First-principles data

Ag₂TeI₆ in P3̄1m, no. 162
functional: r²SCAN+D4
depth of the highest opposite-spin valence state below the valence band maximum: 0.00 eV

ZnMg₂PN in P4/mmm, no. 123
functional: a calculation of effective masses (r²SCAN on HSE06's structure, without spin-orbit coupling)
depth of the highest opposite-spin valence state below the valence band maximum: 0.00 eV
mean m* of the heavier charge carrier (r²SCAN): 0.37 mₑ

Ga₂CuSi₂As₅ in C2, no. 5
functional: a calculation of effective masses (r²SCAN on HSE06's structure, without spin-orbit coupling)
depth of the highest opposite-spin valence state below the valence band maximum: 0.00 eV
mean m* of the heavier charge carrier (r²SCAN): 0.43 mₑ

CuInGe2P4 in I-4
functional: a calculation of effective masses (r²SCAN on HSE06's structure, without spin-orbit coupling)
depth of the highest opposite-spin valence state below the valence band maximum: 0.00 eV
mean m* of the heavier charge carrier (r²SCAN): 0.38 mₑ